Simulation summary

a-ZrO2/crystalline Zr3NbC4 interface | r2SCAN with HSE06 band edges (remark: a learned potential made the glass; doubtful) | p-type barrier height 3.753 eV
Fm-3m Pd(100) on a R32 Ni3S2(10-11) substrate | r2SCAN+rVV10 | ideal work of separation (W_sep) 2.73 J m-2 | shortest interatomic distance across the interface 2.30 Å | contact potential difference Φ(Pd) − Φ(Ni3S2) 0.44 eV
Si(110)–PdSn4 interface | DFT (r2SCAN) | interfacial energy per unit area (γ_int) 0.60 J m-2
Pnma Ru2Si(001) on a Pm-3m PbTiO3(100) substrate | r2SCAN+rVV10 | shortest interatomic distance across the interface 1.78 Å | interface dipole Δ 0.59 eV
I4/mmm Ba3In2O6(001) on a P-4m2 AlInP2(100) [zincblende (110)] substrate | r2SCAN+rVV10 | ideal work of separation (W_sep) 0.67 J m-2 | shortest interatomic distance across the interface 1.79 Å | interface dipole Δ -1.93 eV
a-HfO2/Pt3Rh interface | DFT (r2SCAN) (remark: a learned potential made the glass) | vacuum work function of the electrode cleaved from the insulator 5.207 eV | unrelaxed work of separation 1.625 J m-2
Ga0.8125Al0.1875As/AlAs heterojunction, strained to GaAs (110) | HSE06+SOC | conduction-band offset (AlAs minus Ga0.8125Al0.1875As) -0.036 eV | valence-band offset (Ga0.8125Al0.1875As minus AlAs) 0.470 eV | calculated E_g(Ga0.8125Al0.1875As) 1.534 eV | calculated E_g(AlAs) 1.969 eV
bilayer with PtSeS on top of WTeSe | HSE06 with r2SCAN's spin-orbit shift | calculated E_g(WTeSe) 1.493 eV | calculated E_g(PtSeS) 2.111 eV
R3m NiS(11-20) deposited on Cmcm SnSe(010) | r2SCAN+rVV10 with HSE06 band edges (remark: this method failed a lab check: a barrier's change between two metals on one substrate) | n-type barrier height 0.55 eV | p-type barrier height -0.07 eV
P-4m2 AlInAs2(112) [zincblende (110)] on I-42d CuInSe2(110), fit 2 | r2SCAN+rVV10 with dielectric-dependent hybrid r2SCAN band edges (remark: not checked against measurements) | valence-band offset (AlInAs2 minus CuInSe2) 0.03 eV | conduction-band offset (AlInAs2 minus CuInSe2) 0.84 eV
GaN(000-1)–FeB4 interface | r2SCAN with HSE06 band edges (remark: this method failed its lab check) | n-type barrier height 0.01 eV | p-type barrier height 3.14 eV
Ir(111) on Ti-ended PbTiO3(100) (tetragonal perovskite structure) | r2SCAN+rVV10 with HSE06 band edges | n-type barrier height 0.96 eV
Ba0.5Pb0.5Hf0.5Ti0.5O3/SrSnO3 on K0.5Na0.5NbO3(001) | a dielectric-dependent hybrid+SOC | valence-band offset (Ba0.5Pb0.5Hf0.5Ti0.5O3 minus SrSnO3) 1.569 eV | calculated E_g(Ba0.5Pb0.5Hf0.5Ti0.5O3) 3.446 eV | calculated E_g(SrSnO3) 4.605 eV
P4/nmm CaHCl(001) on Fm-3m MnO(100) | r2SCAN+rVV10 with HSE06 band edges | valence-band offset (CaHCl minus MnO) -2.33 eV | conduction-band offset (CaHCl minus MnO) -0.41 eV
bilayer with WSeTe on top of WTeS | r2SCAN+rVV10 with HSE06 band edges (remark: this method failed a lab check: barrier for holes) | valence-band offset (WTeS minus WSeTe) -1.282 eV
interface between Co(0001) and LiTaO3(10−10) (lithium niobate type) | r2SCAN+rVV10 (remark: this method failed a lab check: a work of adhesion's change between two substrates) | separation work 1.22 J m-2 | effective work of adhesion min(W_sep, 2γ_metal) 1.22 J m-2 | wetting angle θ 121 °
β-Al1.5In0.25Ga0.25O3/β-AlGa0.5In0.5O3 heterojunction, strained to β-AlGa0.5In0.5O3 (010) | a dielectric-dependent hybrid+SOC (remark: this method failed a lab check: barrier for holes) | valence-band offset (β-Al1.5In0.25Ga0.25O3 minus β-AlGa0.5In0.5O3) -0.109 eV
interface between V(110) and NiSi(011) (MnP type) | r2SCAN+rVV10 (remark: this method failed its lab check) | separation work 4.16 J m-2 | effective work of adhesion min(W_sep, 2γ_metal) 4.16 J m-2 | wetting angle θ 65 °
Pmmn TaNi3(010) on P42/mnm FeGa3(001) | r2SCAN+rVV10 | shortest interatomic distance across the interface 2.29 Å | interface dipole Δ -0.14 eV
bilayer with CdPSe3 on top of MoSe2 | r2SCAN+rVV10 with HSE06 band edges | conduction-band offset (CdPSe3 minus MoSe2) -0.035 eV
P41212 TeO2(100) on a Pbcn MgNb2O6(110) substrate | r2SCAN+rVV10 | ideal work of separation (W_sep) 1.12 J m-2 | shortest interatomic distance across the interface 1.99 Å | interface dipole Δ -0.55 eV
Pnnm InS(010) on R-3m KPrTe2(0001) | r2SCAN+rVV10 | ideal work of separation (W_sep) 0.29 J m-2 | shortest interatomic distance across the interface 3.25 Å | interface dipole Δ 2.48 eV
Au(001) on MgWO4(−111) (wolframite structure) | r2SCAN+rVV10 | interface spacing 2.27 Å
AlSb0.75As0.25/In0.375Al0.625As0.5625Sb0.4375 heterojunction, strained to AlSb0.75As0.25 (001) | HSE06+SOC | conduction-band offset (In0.375Al0.625As0.5625Sb0.4375 minus AlSb0.75As0.25) -0.244 eV | valence-band offset (AlSb0.75As0.25 minus In0.375Al0.625As0.5625Sb0.4375) 0.016 eV | calculated E_g(AlSb0.75As0.25) 1.473 eV | calculated E_g(In0.375Al0.625As0.5625Sb0.4375) 1.245 eV
KTaO3/Bi0.5La0.5ScO3 heterojunction, strained to Bi0.5La0.5ScO3 (001) | a dielectric-dependent hybrid+SOC (remark: this method failed a lab check: barrier for electrons) | conduction-band offset (Bi0.5La0.5ScO3 minus KTaO3) 0.986 eV
Fd-3m LaNi2(110) on a Pm-3m LaAlO3(110) substrate | r2SCAN+rVV10 (remark: this method failed a lab check: work of separation) | ideal work of separation (W_sep) 1.64 J m-2
Pbcn MgNb2O6(100)/P-3m1 Ba3MgNb2O9(0001) heterostructure | r2SCAN+rVV10 with HSE06 band edges | valence-band offset (MgNb2O6 minus Ba3MgNb2O9) -0.73 eV | conduction-band offset (MgNb2O6 minus Ba3MgNb2O9) 0.19 eV
bilayer with PtSTe on top of WS2 | r2SCAN+rVV10 with HSE06 band edges | conduction-band offset (PtSTe minus WS2) -0.009 eV
the interface of ZrSi(001) on Si(111) | hybrid DFT (HSE06) (remark: an idealized interface; the same calculation in r2SCAN failed its lab check) | electron Schottky barrier height 0.29 eV | Φ_Bp 0.86 eV
GaN(10-10)–ScIn3 interface | r2SCAN with HSE06 band edges (remark: this method failed its lab check) | n-type barrier height 0.53 eV | p-type barrier height 2.63 eV
P6/mmm CoSn(10-10) on a P-4m2 AlGaAs2(001) [zincblende (100)] substrate | r2SCAN+rVV10 | shortest interatomic distance across the interface 2.36 Å | interface dipole Δ -0.29 eV
R-3m SrSn2As2(0001) deposited on Pca21 HfO2(100) | r2SCAN+rVV10 with HSE06 band edges (remark: this method failed a lab check: a barrier's change between two metals on one substrate) | n-type barrier height 1.67 eV | p-type barrier height 4.37 eV